DFT results

compound & system & theory & remark & result \\
\hline
conversion of the ring species cyclo[CH(SiI)CHCHCHCH]* to cyclo[CH(Si)CHCHCHCH]* with release of I* onto Co/Si-terminated CoSi$_{2}$(110) & - & r2SCAN+rVV10//rev-vdW-DF2 & the same calculation in rev-vdW-DF2 missed its lab check & intrinsic activation energy of the surface step, from the adsorbed reactant 0.28 eV \\
reaction WF$_{6}$* → WF$_{5}$* + F* on Si-terminated tetragonal WSi$_{2}$(112) precovered with 3.2 N(CH$_{3}$)$_{2}$ per nm² & in-plane cell area 1.24 nm² & optB88-vdW//rev-vdW-DF2 & the same calculation in rev-vdW-DF2 missed its lab check on clean surfaces' barriers & intrinsic activation energy of the surface step, from the adsorbed reactant 0.31 eV \\
reaction Al(CH3CH(CH2)CH3)(hfac)* → Al(hfac)* + CH3CH(CH2)CH3* on Al/Cu-terminated η2-CuAl(001) (axes b < c < a) & hfac: hexafluoroacetylacetonate & RPBE//rev-vdW-DF2 & - & intrinsic activation energy of the surface step, from the adsorbed reactant 1.90 eV \\
the reaction N2O* → NO* + N* on Ir(111) precovered with 1.9 (Cp) per nm² & 1.61 nm² cell & optB88-vdW//rev-vdW-DF2 & the same calculation in rev-vdW-DF2 missed its lab check on clean surfaces' barriers; the layer rearranges into a lower form than its reference; the layer has a lower arrangement that the search missed; the barrier may be too high, as the path starts above the reactants' lowest state; counts from the reactant's rearranged layer; the top may be too high, as its layer is in a higher form than the reactant's & intrinsic activation energy of the surface step, from the adsorbed reactant 0.72 eV \\
AlClI$_{2}$* → AlClI* + I* on θ-CuAl$_{2}$(101) (Al/Cu-terminated) & - & rev-vdW-DF2 & this method missed its lab check & intrinsic activation energy of the surface step, from the adsorbed reactant 0.01 eV; transition-state energy relative to the gas-phase reactant -1.86 eV \\
reaction Al(N(CH3)2)2(dmap)* → Al(N(CH3)2)2* + dmap* on Al-terminated NiAl(100) & dmap: 1-dimethylamino-2-propoxide & RPBE//rev-vdW-DF2 & - & intrinsic activation energy of the surface step, from the adsorbed reactant 0.30 eV; transition-state energy relative to the gas-phase reactant -0.90 eV \\
surface reaction SiCl$_{4}$_ad → SiCl$_{3}$_ad + Cl_ad on Si-terminated Mo$_{3}$Si(110) in the presence of 11.8 coadsorbed N per nm² & in-plane cell area 1.35 nm² & rev-vdW-DF2 & this method missed its lab check on clean surfaces' barriers; the surface itself rearranges; the layer rearranges into a lower form than its reference; the layer has a lower arrangement that the search missed; counts from the reactant's rearranged layer; may include a further rebuilding of the surface & intrinsic activation energy of the surface step, from the adsorbed reactant 0.39 eV \\
scission of surface-bound Ti(CH$_{3}$)Cl$_{2}$ into surface-bound TiCl$_{2}$ and CH$_{3}$ on the Si/Ti termination of Ti$_{5}$Si$_{3}$(0001) & - & optB88-vdW//rev-vdW-DF2 & the same calculation in rev-vdW-DF2 missed its lab check; the program warned about an electronic state & intrinsic activation energy of the surface step, from the adsorbed reactant 0.63 eV \\
surface reaction HCOOH* → CHOH* + O* over Rh(111) in the presence of 1.3 adsorbed acac groups per nm² & 1.57 nm² cell, acac: acetylacetonate & optB88-vdW//rev-vdW-DF2 & the same calculation in rev-vdW-DF2 missed its lab check on clean surfaces' barriers; the barrier may be too high, as the path starts above the reactants' lowest state & intrinsic activation energy of the surface step, from the adsorbed reactant 1.05 eV; reverse activation barrier from the separately adsorbed products 0.96 eV \\
surface reaction N(CH$_{3}$)$_{2}$_ad → CH$_{3}$NCH$_{2}$_ad + H_ad on Si-terminated NbSi$_{2}$(10$\bar{1}$2) in the presence of 5.9 coadsorbed N per nm² & in-plane cell area 1.53 nm² & rev-vdW-DF2 & this method missed its lab check on clean surfaces' barriers; the surface itself rearranges; the layer has a lower arrangement that the search missed; the barrier may be too low, as DFT didn't follow the whole path & intrinsic activation energy of the surface step, from the adsorbed reactant 1.33 eV \\
the reaction MoCp(CO)2(NO)* → Mo(cyclo[CCHCHCHCH])(CO)2(NO)* + H* on Mo(321) precovered with 1.8 (Cp) per nm² & 1.67 nm² cell & rev-vdW-DF2 & this method missed its lab check on clean surfaces' barriers; an adsorbed state may be short-lived & intrinsic activation energy of the surface step, from the adsorbed reactant 0.91 eV \\
the reaction Ru(CH3NC(CH3)NCH2)(Me-amd)(CO)2* → Ru(Me-amd)(CO)2* + CH3NC(CH3)NCH2* on Al/Ru-terminated RuAl(110) & Me-amd: N,N'-dimethylacetamidinate & optB88-vdW//rev-vdW-DF2 & the same calculation in rev-vdW-DF2 missed its lab check; the barrier may be far too high, as the path may not begin at the reactant's lowest pose & intrinsic activation energy of the surface step, from the adsorbed reactant 0.81 eV \\
the reaction RuO4* → RuO3* + O* on Ru/Si-terminated CsCl-type RuSi(110) precovered with 4.1 I per nm² & 0.97 nm² cell & optB88-vdW//rev-vdW-DF2 & the same calculation in rev-vdW-DF2 missed its lab check on clean surfaces' barriers; the surface itself rearranges; the layer rearranges into a higher form than its reference, and a lower one may exist; an earlier saddle may be higher; the top lies below the separated reactants or products & intrinsic activation energy of the surface step, from the adsorbed reactant -0.13 eV; transition-state energy relative to the gas-phase reactant -4.29 eV; ΔΔE_TS (covered − clean, each vs. gas phase) -0.10 eV \\
surface SiH$_{3}$CH$_{3}$ splitting into CH$_{3}$ and SiH$_{3}$, all adsorbed, on Ni/Si-terminated NiSi(111) precovered with 1.7 CH$_{2}$CHCH$_{2}$ per nm² & in-plane cell area 1.16 nm² & optB88-vdW//rev-vdW-DF2 & the same calculation in rev-vdW-DF2 missed its lab check on clean surfaces' barriers & intrinsic activation energy of the surface step, from the adsorbed reactant 1.09 eV; reverse activation barrier from the separately adsorbed products 2.26 eV; transition-state energy relative to the gas-phase reactant 0.67 eV \\
N-transfer step from adsorbed N$_{2}$O to the Pt(111) surface, N$_{2}$O* → NO* + N* & - & optB88-vdW//rev-vdW-DF2 & the same calculation in rev-vdW-DF2 missed its lab check; an earlier saddle may be higher & intrinsic activation energy of the surface step, from the adsorbed reactant 0.34 eV; transition-state energy relative to the gas-phase reactant 0.13 eV \\
reaction Ru(CH2CHCHCH2)(PhEt)* → Ru(cyclo[C(CHCH3)CHCHCHCHCH])(CH2CHCHCH2)* + H* on Ru(0001) precovered with 7.5 CO per nm² & 1.59 nm² cell, PhEt: ethylbenzene & RPBE//rev-vdW-DF2 & an adsorbate's ring lies on the surface, and has nearly left its metal; an adsorbed state may be short-lived; the reactant is unbound in this method, so this means little & intrinsic activation energy of the surface step, from the adsorbed reactant 0.75 eV \\
the reaction Al(C2H5)Br2* → AlBr2* + C2H5* on Al-terminated D023-ZrAl3(110) & - & optB88-vdW//rev-vdW-DF2 & the same calculation in rev-vdW-DF2 missed its lab check; the saddle is mainly another motion than the bond's breaking & intrinsic activation energy of the surface step, from the adsorbed reactant 0.37 eV; transition-state energy relative to the gas-phase reactant -1.72 eV \\
reaction TiCpCl2* → TiCpCl* + Cl* on Si/Ti-terminated C54-TiSi2(131) (axes a < b < c) & - & optB88-vdW//rev-vdW-DF2 & the same calculation in rev-vdW-DF2 missed its lab check & intrinsic activation energy of the surface step, from the adsorbed reactant 0.56 eV \\
the reaction Al(N(CH3)2)2F* → Al(N(CH3)2)2* + F* on Al-terminated Ni2Al3(10-11) & - & optB88-vdW//rev-vdW-DF2 & the same calculation in rev-vdW-DF2 missed its lab check & intrinsic activation energy of the surface step, from the adsorbed reactant 1.23 eV; transition-state energy relative to the gas-phase reactant -2.21 eV \\
the reaction H2* → 2 H* on Si-terminated IrSi(011) (axes b < a < c) precovered with 12.7 H per nm² & 1.57 nm² cell & optB88-vdW//rev-vdW-DF2 & the same calculation in rev-vdW-DF2 missed its lab check on clean surfaces' barriers; DFT didn't follow the whole path & intrinsic activation energy of the surface step, from the adsorbed reactant 0.19 eV; reverse activation barrier from the separately adsorbed products 0.48 eV; transition-state energy relative to the gas-phase reactant 0.11 eV \\
loss of one I atom from adsorbed Hf(NH$_{3}$)I to the Hf/N-terminated HfN(100) surface, leaving Hf(NH$_{3}$)* and I* & - & optB88-vdW//rev-vdW-DF2 & the same calculation in rev-vdW-DF2 missed its lab check; the top lies below the separated reactants or products & intrinsic activation energy of the surface step, from the adsorbed reactant 0.30 eV \\
reaction Mo((CH3)3CN)(N(CH3)2)2* → Mo((CH3)3CN)(N(CH3)2)* + N(CH3)2* on Mo/Si-terminated tetragonal MoSi2(110) & - & rev-vdW-DF2 & this method missed its lab check & intrinsic activation energy of the surface step, from the adsorbed reactant 0.63 eV \\